Computed values

The (1 1 0) face of lutetium copper oxide LuCu2O4 (I4_1/a, no. 88) (terminated by O over Lu) was studied in DFT (r2SCAN), where its work function equals 5.40 eV.

A random solid solution of Ge0.233Y0.767Te (Imm2, no. 44) was studied in r2SCAN+rVV10 (remark: The cell didn't keep the structure that is given, since its atoms moved up to 2.2 Å from their sites and it was strained by 7%, so its values are those of a distorted form), where its E_mix equals -121.8 meV per atom, its enthalpic interaction parameter equals -1.362 eV per shared site, its D_calc equals 5.72 g/cm3 and its (V − V_Vegard)/V_Vegard equals 10.0 %.

Within hybrid DFT (HSE06), H at an interstitial site (H_{i}) in lithium thallium titanium sulfide Li3TlTiS4 (P-43m, no. 215) is found to have a (0/+) charge transition level above the VBM of 2.36 eV, a (0/+) charge transition level below the CBM of 1.25 eV, a (-/0) charge transition level above the VBM of 2.58 eV and a (-/0) charge transition level below the CBM of 1.02 eV.

Within hybrid DFT (HSE06), substitutional O on the As site (OAs) in BeSnAsP (I2_12_12_1, no. 24) is found to have a (0/+) charge transition level above the VBM of 0.24 eV, a (0/+) charge transition level below the CBM of 1.14 eV, a (-/0) charge transition level above the VBM of 0.24 eV, a (-/0) charge transition level below the CBM of 1.14 eV, a (2-/-) charge transition level above the VBM of 1.25 eV and a (2-/-) charge transition level below the CBM of 0.13 eV.